With HSE06 on r2SCAN geometries, we obtain for an O atom (bonded to 2 Ga and 1 Zn; 3.72 Å from the defect) at an O vacancy holding one H (charge +1; as H on metal; the missing O was bonded to 2 Ga and 1 Zn; nearest metals Ga at 1.8 Å, Zn at 1.8 Å, Ga at 2.9 Å, Zn at 3.8 Å and Ga at 3.9 Å) in non-crystalline InGaZnO4 (remark: such values missed their lab check; a learned potential made the glass) a C_Q(¹⁷O) of 4.93 MHz.

Calculations on a Si dangling bond (backed by three Si, a centre of the Pb family) near the interface of Si4O5N2 on Si(001) (0.9 Å into the Si from interface 1, total charge 0, reaction: Si-H + HF → Si-F + H2) with RPBE (remark: one path at one site in one model; not checked against measurements) yield an activation energy of the reverse reaction of 1.79 eV.